DFT results

[scalar-relativistic MP2] neutral P atom interacting with a neutral Fe atom in vacuum, lowest state found, referenced to the free atoms (remark: not checked against measurements): interaction energy (0.2 Å apart) = 7478.6 eV, interaction energy (0.25 Å apart) = 4766.2 eV, interaction energy (0.3 Å apart) = 3114.8 eV, interaction energy (0.35 Å apart) = 2110.9 eV, interaction energy (0.4 Å apart) = 1480.2 eV, interaction energy (0.45 Å apart) = 1064.0 eV
[r²SCAN on PBEsol geometries] tantalum mononitride (Fm-3m, No. 225), randomly distributed substitutional H on N sites, 12.0 defects per 100 lattice sites, i.e. 24% of the N sublattice (remark: the perfect host distorts too): density of states at the Fermi level = 0.27 states/(eV atom)
[PBE0-D3(BJ)//ωB97X-D3(BJ)] gas-phase dissociative electron attachment e⁻ + GeH2Me2 → GeH2Me⁻ + CH3 (remark: not checked against measurements): thermochemical threshold energy at 0 K = 1.95 eV
[r²SCAN+rVV10//rev-vdW-DF2] reaction Mo((CH3)3CN)(NH)* → Mo((CH3)3CN)* + NH* on Mo/N-terminated β-Mo2N(001) (remark: this method puts whole depositions too far uphill; the program warned about an electronic state): reaction energy (each species adsorbed separately) = 1.09 eV
[HSE] P on As's site in free-standing monolayer arsenene (buckled honeycomb): most stable charge with Fermi level in mid gap = 0.00 e, only stable charge = 0.00 e
[r²SCAN on r²SCAN+rVV10 geometries] clean NiAl(110) surface, Al atom (bonded to 2 C and Cl, and to Ni of the surface) of intact adsorbed AlMe2Cl, adsorption density 1.08 nm⁻²: Bader charge of Al (ground state) = 2.17 e, Bader charge of Al (with the core hole, counting its charge) = 1.65 e, adsorbate's gain of Bader electrons with the core hole (which overstates the charge transfer) = 1.11
[RPBE on rescaled PBEsol geometries] MoSi2, (1 1 -1) surface, C11b structure, unreconstructed, vicinal to (110), third lowest-energy edge termination in PBEsol at midway chemical potentials, whose least coordinated atom is Mo with 5 neighbours, with 1 fewer Si atom per period than the crystal and its terraces would have (remark: not checked against measurements): surface energy (chemical potentials midway between the pure elements' limits) = 2.44 J/m2
[r²SCAN] amorphous In-Ga-Zn-O (In:Ga:Zn = 2:2:1), O atom (bonded to 1 In and 2 Ga; 3.32 Å from the defect) at interstitial H (charge +1; as a hydroxyl; nearest metals Ga at 2.4 Å, In at 2.5 Å, Zn at 2.8 Å, Ga at 2.9 Å and In at 3.4 Å) (remark: not checked against measurements; a learned potential made the glass; without the cell's charged background, about 0.2 eV higher per unit of positive charge; with the core hole its sign may differ): initial-state O 1s binding-energy shift (relative to its element's mean in the defect-free film) = 0.85 eV, initial-state O 1s binding-energy shift (relative to the same atom without the defect) = 0.15 eV